| crystal | symmetry | theory | result |
|---|---|---|---|
| K2TeI6 | P2_1/c | r2SCAN shifted to the HSE06 gap with spin–orbit coupling | refractive index n along [010] at λ = 589 nm 3.43; index of refraction at 589 nm approximately perpendicular to the bc-plane 3.43; n(589 nm) at 5° from c 3.56 |
| Ca4AgGa3 | Pmm2 | r2SCAN | C11 40.5 GPa; C12 31.4 GPa; C13 28.9 GPa; C22 76.0 GPa; C23 28.9 GPa; C33 64.7 GPa |